At the HSE06 level, KTaO3 (Pm-3m) shows a Poisson's ratio ν_H in the Hill approximation of 0.234, a longitudinal wave speed c_L in a polycrystal of 7.495 km/s, a v_t (polycrystal) of 4.415 km/s and a Debye temperature from elastic constants of 624.8 K. Measurements on it find a Poisson's ratio of 0.27 and a Debye temperature of 594 K (cubic perovskite, from elastic constants).